DFT results

[HISS] near-interface oxygen vacancy in a-Al2O3/a-SiO2, 3-coordinated site (all Al) in amorphous Al2O3, 4.1 Å away from interface 2 (remark: one site in one model; includes a wider rearrangement of the stack; not converged with the cell's size; an unsure charge correction; a lower structure may be missing; the same calculation in HSE06 missed its lab check): ε(+2/0) − E_VBM, a-Al2O3 = 4.93 eV